Task: estimate the rev-vdW-DF2 result for Ti(CH3CH(CH2)CH3)CpCl2 adsorbed on Al-terminated Al3Ti(110).
Answer: nearest-neighbour distance from adsorbate Ti to surface Ti 2.67 angstrom, nearest surface Al distance from adsorbate Ti 2.75 angstrom, nearest surface Al distance from adsorbate C 2.16 angstrom, nearest surface Al distance from adsorbate Cl 2.39 angstrom, d_max(Ti-C) within the adsorbate 2.67 angstrom and d(Ti–H) in the adsorbate 2.07 angstrom

Q: What does rev-vdW-DF2 give for TiH(CH3)Cl2 adsorbed on Al-terminated γ-TiAl(110)?
A: The nearest-neighbour distance from adsorbate Ti to surface Ti is 2.70 angstrom, the nearest surface Al distance from adsorbate Ti is 2.72 angstrom, the nearest surface Al distance from adsorbate C is 2.17 angstrom, the nearest surface Al distance from adsorbate Cl is 2.36 angstrom, the nearest surface Al distance from adsorbate H is 1.73 angstrom and the d(Ti–C) in the adsorbate is 2.28 angstrom.

Q: What does r²SCAN+rVV10 give for TiCl4 adsorption on the pristine TiN(111) slab with Ti termination (molecularly adsorbed at 1.08 per nm²) (remark: partly dissociated, with a bond stretched by over 18%; may include a change of the slab's magnetic state; the slab's magnetism is unchecked; the slab's magnetism is probably much exaggerated; at best metastable, as a reacted form is lower in r2SCAN+rVV10)?
A: The nearest adsorbate Ti–surface Ti bond distance is 2.51 angstrom, the minimum Cl-Ti distance between adsorbate Cl and surface Ti is 2.52 angstrom and the largest Ti-Cl bond length change upon adsorption is 0.573 angstrom.